Calculated properties

Within a model fitted to full electron-phonon transport (PBEsol, on bands fitted to HSE06's), ordered In0.5Ga1.5O3 in R3 (carriers: electrons) is found to have an n-type PF_max (averaged over directions, model fitted to full electron-phonon matrix elements) of 4.9 μW/(cm K²).

Within a model fitted to full electron-phonon transport (PBEsol, on bands fitted to HSE06's, with spin-orbit coupling), K2PtH4 in P4/mmm (carriers: electrons) is found to have an n-type PF_max (averaged over directions, model fitted to full electron-phonon matrix elements) of 3.8 μW/(cm K²).

Within a model fitted to full electron-phonon transport (PBEsol, on bands fitted to HSE06's, with spin-orbit coupling), B1 CaPo (carriers: electrons) is found to have an n-type PF_max (averaged over directions, model fitted to full electron-phonon matrix elements) of 14 μW/(cm K²).

wurtzite BeTe (carriers: electrons) was studied in a model fitted to full electron-phonon transport (PBEsol, on bands fitted to HSE06's, with spin-orbit coupling) (remark: not converged), where its n-type PF_max (averaged over directions, model fitted to full electron-phonon matrix elements) equals 33 μW/(cm K²).

Zn4GeO6 in P3 (carriers: electrons) was studied in a model fitted to full electron-phonon transport (PBEsol, on bands fitted to HSE06's), where its n-type PF_max (averaged over directions, model fitted to full electron-phonon matrix elements) equals 2.5 μW/(cm K²).

LiHoS2 in P-421m was studied in a model fitted to full electron-phonon transport (PBEsol, on bands fitted to HSE06's), where its n-type PF_max (averaged over directions, model fitted to full electron-phonon matrix elements) equals 2.4 μW/(cm K²).

CuMg2AlSe4 in I-42m was studied in a model fitted to full electron-phonon transport (PBEsol, on bands fitted to HSE06's), where its n-type PF_max (averaged over directions, model fitted to full electron-phonon matrix elements) equals 5.2 μW/(cm K²).

Within a model fitted to full electron-phonon transport (PBEsol, on bands fitted to HSE06's), α-AgGaO2 in R-3m (carriers: electrons) is found to have an n-type PF_max (averaged over directions, model fitted to full electron-phonon matrix elements) of 7.4 μW/(cm K²).

ordered Mg0.75Hg0.25Te in I-42m (carriers: electrons) was studied in a model fitted to full electron-phonon transport (PBEsol, on bands fitted to HSE06's, with spin-orbit coupling), where its n-type PF_max (averaged over directions, model fitted to full electron-phonon matrix elements) equals 5.0 μW/(cm K²).

Within a model fitted to full electron-phonon transport (PBEsol, on bands fitted to HSE06's, with spin-orbit coupling), NaSbTe2 in R-3m (carriers: electrons) is found to have an n-type PF_max (averaged over directions, model fitted to full electron-phonon matrix elements) of 7.6 μW/(cm K²).

Within a model fitted to full electron-phonon transport (PBEsol, on bands fitted to HSE06's), hexagonal La2O3 in P-3m1 (carriers: electrons) (remark: not converged) is found to have an n-type PF_max (averaged over directions, model fitted to full electron-phonon matrix elements) of 4.1 μW/(cm K²).

3R-AgScO2 (carriers: electrons) was studied in a model fitted to full electron-phonon transport (PBEsol, on bands fitted to HSE06's), where its n-type PF_max (averaged over directions, model fitted to full electron-phonon matrix elements) equals 6.4 μW/(cm K²).